Within DD-PBE0 on HSE06 geometries, Sc on Zr's site next to Ti on Zr's site in monoclinic ZrO2 in P21/c (charge 0, spin 1/2, about C1 symmetry, nucleus: Ti with 7 O at 1.81 to 2.44 Å, part of the defect, 4.21 Å from the atom with the most spin) (remark: transition-metal guests' couplings missed their lab check; a lower, rearranged state exists) is found to have an A_iso(⁴⁷Ti) of 0.00 MHz and a ⁴⁷Ti anisotropic hyperfine coupling b (A∥ = a + 2b) of -0.04 MHz. Within r²SCAN+rVV10 with HSE06 band edges, an interstitial W atom in ordered GeSe₀.₇₅S₀.₂₅ in P-1, #2 (alloy with an ordered atomic arrangement) (remark: a lower state may be missing; spin-orbit coupling matters here, and is left out; less sure for a partly filled d or f shell; a charge may not be stable) is found to have a transition level ε(0/+1) measured from the VBM of 0.62 eV, a transition level ε(0/+1) measured down from the CBM of 0.83 eV, a transition level ε(-3/-2) measured from the VBM of 1.30 eV, a transition level ε(-3/-2) measured down from the CBM of 0.15 eV, a transition level ε(-4/-3) measured from the VBM of 1.39 eV and a transition level ε(-4/-3) measured down from the CBM of 0.07 eV. A F–Mn defect pair (Fᵢ–Mn_Ga) in wurtzite gallium mononitride in P6₃mc, #186 (charge +2, spin 1/2, about Cs symmetry, nucleus: Ga with 4 N at 1.93 to 2.00 Å, 3.21 Å from the atom with the most spin, mean of 2 alike) was studied in DD-PBE0 on HSE06 geometries (remark: may be spin-contaminated), where its ⁶⁹Ga quadrupole coupling constant equals 19.6 MHz and its net unpaired spin inside the atomic Voronoi polyhedron equals 0.004 electrons. Within LDA on r²SCAN+rVV10 geometries, an isolated slab with 6 metal-atom layers built from bulk P21/c Hf₀.₅Zr₀.₅O₂ in the (-111) orientation (Hf/Zr alternating plane by plane, clean surfaces, 2 substitutional Sc at Hf sites with 1 O vacancy in a 44 Å² lateral cell, dopants in the second cation layer from the surface) (remark: not checked against measurements; includes a move of the O vacancy to the surface) is found to have a solution energy of Sc taking up bixbyite Sc₂O₃ and giving off monoclinic HfO₂ of 0.387 eV per Sc and a Δ(E_vac,near − E_vac,far) on doping (faces near to and far from the dopants) of -0.61 eV.